crystal & symmetry & method & remark & directionally averaged hole effective mass (harmonic mean) [m₀] \\
\hline
K₂SnSe₃ & P-1 & DFT-LDA & doubtful & 0.761 \\